Simulation summary

Compound  Space group  System  Theory  Remark  Result
CO2-III  Cmce  at 4 GPa  DFT-LDA  -  harmonic mean of the directional hole effective masses 1.950 mₑ
ordered Sr0.5Ca1.5RuGa  Cm  +1.12% shear deformation between [010] and [100]  r2SCAN+SOC  -  N(E) within ~0.4 eV of E_F 0.639 states/eV per atom
Fe3Pd3Pt2Ni2  Pm  +3.6% shear deformation between [100] and [010]  DFT (PBEsol)  -  average nearest-neighbor distance 2.493 angstrom; shortest Fe–neighbor distance in the first coordination shell 2.409 angstrom; distance from iron to the furthest atom in its first coordination sphere 2.954 angstrom
CsPbI3  Cmcm  lattice fixed to that of TlPbI3  DFT (PBEsol)  doubtful  harmonic mean of the directional hole effective masses 0.382 mₑ
Ti4NbCN4  R3m  -  MACE-MPA-0 (machine-learned potential)  -  mean atomic volume 9.9 Å³/atom
CoNiCu3  Imm2  -  SevenNet-l3i5 (machine-learned potential)  -  mean atomic volume 11.3 Å³/atom
YNiPb  P6_3/mmc  -  HSE12s+SOC  -  mean atomic volume 21.1 Å³/atom
LiBGeS4  I-4  ordered, space group I-4, 78% unlike pairs  PET-OMat-S+D3(BJ) (machine-learned potential)  -  relative energy vs. the I-4 ordering with 100% heteroatomic pairs 31.09 meV atom⁻¹
Hf3Ti3Ru4Ir2  P4/mmm  -  SevenNet-l3i5 (machine-learned potential)  -  frequency of the lowest Γ-point optical mode (negative values denote imaginary frequencies) -42.40 1/cm
TiMo4Co  C2/m  -  DFT (PBEsol)  -  mean atomic volume 14.6 Å³/atom
Zr2NbMn2  Immm  -  HSE06 hybrid DFT  -  formation energy per atom 0.72 eV atom⁻¹
As2S2Se  R3m  -1% biaxial strain in the (0001) plane  HSE06+D3  -  electron effective mass m* 0.20 mₑ